{"formula": "cubic Fe2IrGa intermetallic", "sg": "F-43m", "case": "transition: Curie", "xc": "r2SCAN linear response, Monte Carlo", "Curie temperature from linear response [K]": 1102}